First-principles data

AgMoZr6 (space group I4/mmm) | DFT (r2SCAN) | real part of the dielectric constant at a wavelength of 633 nm -3.2 | imaginary permittivity ε″ at 633 nm 25
Al4Y3 (space group Immm) | DFT (r2SCAN) | real part of the dielectric constant at a wavelength of 633 nm -0.54 | imaginary permittivity ε″ at 633 nm 16